Simulation summary

a-InGaZnO4 model prepared by cooling at 270 K/ps, Zn atom (bonded to 4 O; 3.20 Å from the defect) at an O vacancy (charge 0; the missing O was bonded to 2 Ga and 1 Zn; nearest metals Zn at 1.6 Å, Ga at 1.8 Å, Ga at 1.8 Å, Zn at 3.2 Å and In at 3.4 Å) by LAK on r2SCAN geometries (remark: such values missed their lab check; a learned potential made the glass) → C_Q (e²qQ/h) of ⁶⁷Zn 21.0 MHz